Calculated properties

VTiNb2O8 in Cm / DFT (r2SCAN) / density of states within about 0.4 eV of the Fermi level: 0.283 states/eV per atom / spin polarisation near the Fermi level: 49.11 % / largest spin moment on one atom: 1.385 μB
CrW2NbP2 in P4mm / DFT-PBE / density of states within about 0.4 eV of the Fermi level: 0.551 states/eV per atom
SnGeSi in P3m1 / optB88-vdW / density of states within about 0.4 eV of the Fermi level: 0.052 states/eV per atom
CrMoW2N4 in P3m1 / DFT-PBEsol (remark: doubtful) / density of states within about 0.4 eV of the Fermi level: 0.500 states/eV per atom
WC-type niobium nitride, Bi_Nb center, 25% Bi / DFT-PBEsol / density of states within about 0.4 eV of the Fermi level: 0.377 states/eV per atom
θ-Ga2Cu, V_Ga^× center, 24-atom cell / DFT (r2SCAN) / density of states within about 0.4 eV of the Fermi level: 0.291 states/eV per atom
Hf4CN2 in I-4m2 / DFT-PBE / density of states within about 0.4 eV of the Fermi level: 0.483 states/eV per atom
Ta3ZrC4 in P2_1/m, V_Ta^× center (site 2 of 3), 32-atom cell / DFT-PBE / density of states within about 0.4 eV of the Fermi level: 0.251 states/eV per atom
ZrHf5N6 in P-6m2 / DFT (r2SCAN) / density of states within about 0.4 eV of the Fermi level: 0.220 states/eV per atom
V2AlC MAX phase in P63/mmc, Ga substituting for Al, 1 in 8 / DFT (r2SCAN) / density of states within about 0.4 eV of the Fermi level: 0.528 states/eV per atom
WMo3N4 in P-6m2 / DFT-PBEsol / density of states within about 0.4 eV of the Fermi level: 0.383 states/eV per atom
ordered NbWS2.5Se1.5 in P3m1, S_Se^× center (site 2 of 3), 48-atom cell / GFN1-xTB (tight binding) / density of states within about 0.4 eV of the Fermi level: 0.525 states/eV per atom
ordered Rb0.5K0.5Ba3 in P-6m2, V_Ba^× center (site 2 of 2), 24-atom cell / r2SCAN+SOC / density of states within about 0.4 eV of the Fermi level: 1.583 states/eV per atom
ScZrGa2Ge2 in C2, Hf substituting for Sc, 1 in 6 / DFT (r2SCAN) / density of states within about 0.4 eV of the Fermi level: 0.397 states/eV per atom
ordered Hf3TaTe0.5S0.5Se7, V_Hf^× center (site 4 of 4) in a sheet, 24-atom cell / DFT-PBE / density of states within about 0.4 eV of the Fermi level: 0.289 states/eV per atom
Mg4CoO5 in R-3m, N substituting for O (site 1 of 3), 20% N / DFT-PBE (remark: doubtful: the average over energy may be far from the value at the Fermi level itself, and can even change the other way) / density of states within about 0.4 eV of the Fermi level: 0.016 states/eV per atom
TiZrHfN3 in Imm2, Zr_Hf^× center, 30-atom cell / DFT-PBE / density of states within about 0.4 eV of the Fermi level: 0.384 states/eV per atom
Si2CGe in P-4m2 / MS2 / density of states within about 0.4 eV of the Fermi level: 0.113 states/eV per atom
Nb2Hf4C3N3 in Pm / r2SCAN+rVV10 / density of states within about 0.4 eV of the Fermi level: 0.232 states/eV per atom
Pt2HfSe6 in P-3m1, O_i^× center, 36-atom cell / DFT-PBE / density of states within about 0.4 eV of the Fermi level: 0.150 states/eV per atom
ordered Sn0.5Ge0.3Si0.2 in Cm, Al_Sn center (next to 4 Sn), 1 in 15 / DFT-PBEsol / density of states within about 0.4 eV of the Fermi level: 0.134 states/eV per atom
Re2C in P6_3/mmc, Ag_Re center, 1 in 16 / RPBE / density of states within about 0.4 eV of the Fermi level: 0.359 states/eV per atom
LaRu4P12 in Im-3, Co substituting for Ru, 1 in 8 / SCAN / density of states within about 0.4 eV of the Fermi level: 0.168 states/eV per atom
cubic Laves phase V2Zr, v_V^× center, 24-atom cell / DFT-PBEsol / density of states within about 0.4 eV of the Fermi level: 1.585 states/eV per atom